{"compound": "(021)-oriented Ir3Y2Si5 surface", "space_group": "Ibam", "system": "Ir3Y2Si5 termination above Ir3Y2Si5", "method": "DFT-r2SCAN", "surface formation energy [J/m2]": 1.8}
{"compound": "CuYS2", "space_group": "Pnma", "system": "F(S), Wyckoff 4c, x = 0.3, y = 0.25, z = 0.26, in the chemical potential limit that most favors the defect", "method": "r²SCAN with HSE06 band edges", "remark": "further charges may be stable", "formation energy for E_F in the middle of the band gap [eV]": 1.46}
{"compound": "B-type Sc2O3", "space_group": "C2/m", "system": "(20-1) surface, ending in O over O and 2 Sc", "method": "DFT-r2SCAN", "surface formation energy [J/m2]": 0.8}
{"compound": "zinc-blende SiC", "system": "Re(Si)", "method": "DD-RSH-CAM", "(+/2+) double donor level above the valence band [eV]": 0.28, "(+/2+) double donor level below the conduction band [eV]": 2.18, "(0/+) donor level above the valence band [eV]": 2.20, "(0/+) donor level below the conduction band [eV]": 0.25}
{"compound": "Sn4PdS3", "space_group": "Pm", "method": "r²SCAN+rVV10", "E_exf per unit area [meV/Å^2]": 34.7, "exfoliation energy [meV per atom]": 69, "Fermi-level DOS of the isolated layer [per eV per atom]": 0.15, "electrostatic potential step across the monolayer [eV]": 0.75, "geometric thickness of one layer (without vdW radii) [Å]": 8.68}
{"compound": "HfLi2F6", "space_group": "P-31m", "system": "Vac(Li)", "method": "r²SCAN with HSE06 band edges", "emission bandwidth at 300 K for electron capture by a center of charge 0 [eV]": 1.03}
{"compound": "(112)-oriented kesterite ZnAg2GeS4 surface", "system": "S termination above Ag2ZnGe, from the bulk band edges", "method": "DFT-HSE06", "electron affinity [eV]": 5.4}
{"compound": "monoclinic HfO2", "space_group": "P21/c", "system": "Ca(Hf)-In(Hf) associate", "method": "DFT-r2SCAN", "remark": "the host may rearrange around Ca_Hf–In_Hf(0); the host may rearrange around Ca_Hf–In_Hf(-1)", "(-/0) acceptor level above the valence band [eV]": 0.28}
{"compound": "cubic BAs", "space_group": "F-43m", "system": "H(i)-H(i) associate", "method": "DFT-HSE06", "μ_spin(q = 0) [Bohr magnetons]": 0}
{"compound": "orthorhombic ZnAs", "system": "H(i), growth conditions giving the lowest defect formation energy", "method": "r²SCAN with HSE06 band edges", "formation energy for E_F in the middle of the band gap [eV]": 1.78}
{"compound": "Ga2Si2O7", "space_group": "P21/c", "system": "F(O), lattice site 4e (0.3, 0.51, 0.15), growth environment where the defect forms most readily", "method": "r²SCAN with HSE06 band edges", "formation energy for E_F in the middle of the band gap [eV]": -0.01}
{"compound": "ZnAg2O4", "space_group": "I41/a", "system": "Vac(O)", "method": "r²SCAN with HSE06 band edges", "remark": "further charges may be stable; The perfect crystal gains by a distortion that a defect or a carrier set off in another calculation, so it is probably unstable at 0 K, and these numbers are for the undistorted form", "ZPL energy for hole capture by the 0 charge state [eV]": 1.10, "relaxation energy E_rel (hole capture, initial charge 0) [eV]": 0.25, "mean phonon energy ħω for hole capture at q = 0 [meV]": 21, "classical barrier ΔE_b for non-radiative hole capture in the 0 charge state [eV]": 0.73, "emission maximum assuming radiative hole capture by a center of charge 0 [eV]": 0.85, "PL band width W(300 K) for hole capture by the 0 state [eV]": 0.27}
{"compound": "Ga2TeS2", "space_group": "Cc", "system": "S on Ga's site, site 4a at 0 0.07 0", "method": "r²SCAN+rVV10 with HSE06 band edges", "ZPL position for electron capture by a center of charge 0 [eV]": 1.47, "structural relaxation energy after a defect of charge 0 captures an electron [eV]": 0.48, "average phonon energy for electron capture in charge state 0 [meV]": 21, "lower bound on the electron–phonon coupling strength (Huang–Rhys S) for electron capture at defect charge 0": 23.3, "classical nonradiative multiphonon (NMP) barrier for electron capture in charge state 0 [eV]": 0.51, "vertical emission energy for radiative electron capture by the 0 state [eV]": 0.99}
{"compound": "CaV2O4", "space_group": "C2221", "system": "(001) surface, ending in O over V and, on the other side, ending in CaO over O", "method": "r²SCAN+U", "average surface formation energy [J/m2]": 1.56, "occupied surface-state energy relative to the VBM [eV]": 0.23, "mean tensile surface stress averaged over in-plane directions [N/m]": -0.3}
{"compound": "(01-12)-oriented delafossite FeAgO2 surface", "space_group": "R-3m", "system": "O termination above AgFe", "method": "r²SCAN+U", "occupied surface-state energy relative to the VBM [eV]": 0.22, "isotropic surface stress f (tensile positive) [N/m]": 0.7}
{"compound": "Sr5Bi2O2", "space_group": "P4/mmm", "system": "(101) surface, ending in half a plane of Bi over Sr, from the bulk band edges", "method": "DFT-HSE06", "ionization energy [eV]": 3.6}